Calculated properties

magnesium-doped tetragonal ZrO2 (space group P42/nmc) with Mg on 6.25% of its cation sites and compensating vacancies on 3.12% of its O sites, epitaxially strained to the (001) plane of the polar phase at 0% biaxial strain, in its own lowest-energy orientation, single Zr30Mg2O62 SQS
functional: r²SCAN+rVV10
remark: not checked against measurements; the tetragonal cell is distorted, and is tetragonal only on average
short lattice constant of the pseudocubic cell: 5.067 Å
intermediate axis length of the pseudocubic unit cell: 5.073 Å
longest pseudocubic axis: 5.239 Å

beta-silicon nitride, phosphorus-on-nitrogen substitution, 6h N site, charge +1, 1 unpaired electron, no free-carrier scattering, averaged over directions
functional: HSE06 (partly with r²SCAN force constants) + T-matrix and Boltzmann transport
remark: the same calculation in r2SCAN missed its lab check on dopants that give free carriers; the defect's scattering is probably a little low; leaves out scattering by the defect's spin or reorientation; this method makes the pure crystal's conductivity far too high; a defect's relative effect may be much too large
concentration of defects at which the phonon thermal conductivity at 300 K falls by 10%: 3.3e+18 cm^-3
concentration of defects at which the phonon thermal conductivity at 300 K falls by 50%: 4.8e+19 cm^-3

bare Ir(111), N atom (bonded to 2 H and N, and to Ir of the surface; one of 2 alike) of intact adsorbed N2H4, coverage 0.98 per nm²
functional: PBEsol ΔSCF on r²SCAN+rVV10 geometries
remark: not checked against measurements
work-function-corrected N 1s BE shift (adsorbate-free surface Φ added) relative to N bonded to 2 H and N in gas-phase N2H4: 0.91 eV

interstitial H in amorphous In-Ga-Zn oxide (In:Ga:Zn = 1:2:1), mean over sites
functional: HSE
remark: a learned potential made the glass; not checked against measurements; only 14 of 32 sites gave a value; in r2SCAN it would probably ionise first at some sites; a larger cell would probably lower r2SCAN's barrier at some sites
easiest single-hop barrier for conversion of metal-bound hydrogen to hydroxyl, charge state -1: 1.19 eV